Formula & Symmetry & System & Theory & Remark & Maximum zone-center phonon frequency (no LO-TO splitting) [cm-1] \\
\hline
ZnSiN$_2$ & R3m & (0001)-plane biaxial strain: +0.8% & PET-OMAD-S (machine-learned potential) & without LO-TO splitting & 1005 \\